formula  system  functional  remark  thermochemical threshold energy at 0 K [eV]
gas-phase dissociative ionization e⁻ + HfBr(NMe2) → Hf(NMe2)⁺ + Br + 2 e⁻  -  r²SCAN-D4//ωB97X-D3(BJ)  not checked against measurements; the spin-orbit correction may lower a closed shell slightly too much  10.55
gas-phase dissociative ionization e⁻ + Si(NEtMe)(OMe)3 → Si(OMe)3⁺ + NEtMe + 2 e⁻  -  B2GP-PLYP-D3(BJ)//ωB97X-D3(BJ)  not checked against measurements  10.32
gas-phase dissociative ionization e⁻ + InMeF → InMe + F⁺ + 2 e⁻  -  PBE0-D3(BJ)//ωB97X-D3(BJ)  not checked against measurements  21.05
the gas-phase dissociative electron attachment e⁻ + Mo(CF3)Cl5 → Mo(CF3)Cl4⁻ + Cl  -  PBE0-D3(BJ)//ωB97X-D3(BJ)  not checked against measurements  -2.69
dissociative electron attachment to gas-phase RuCl2Br2 yielding RuCl2Br⁻ + Br  -  B2GP-PLYP-D3(BJ)//ωB97X-D3(BJ)  not checked against measurements  -1.37
the gas-phase dissociative electron attachment e⁻ + AlMe(NiPr2) → AlMe + NiPr2⁻  -  B2GP-PLYP-D3(BJ)//ωB97X-D3(BJ)  not checked against measurements  1.63
gas-phase ion-pair formation e⁻ + WO2(NMe2)2 → WO(NMe2)2⁺ + O⁻ + e⁻  -  B2GP-PLYP-D3(BJ)//ωB97X-D3(BJ)  not checked against measurements  12.20
gas-phase dissociative ionization e⁻ + WO2(NEtMe)2 → WO2(NEtMe) + NEtMe⁺ (rearranged) + 2 e⁻  -  ωB97M-V//ωB97X-D3(BJ)  not checked against measurements  8.98
gas-phase ion-pair formation e⁻ + RuMeCl → RuMe⁺ + Cl⁻ + e⁻  -  r²SCAN-D4//ωB97X-D3(BJ)  not checked against measurements; a ground state's spin is unsure  7.71
gas-phase dissociative ionization e⁻ + GeMe3(OCH2CF3) → GeMe2(OCH2CF3) + CH3⁺ + 2 e⁻  -  r²SCAN-D4//ωB97X-D3(BJ)  not checked against measurements  13.29
gas-phase negative ion formation via e⁻ + FeF3 → FeF2 + F⁻  -  B2GP-PLYP-D3(BJ)//ωB97X-D3(BJ)  not checked against measurements  0.01
gas-phase dissociative electron attachment e⁻ + tBuOH → tBu⁻ + OH  parent molecule: tert-butanol  PBE0-D3(BJ)//ωB97X-D3(BJ)  not checked against measurements  4.07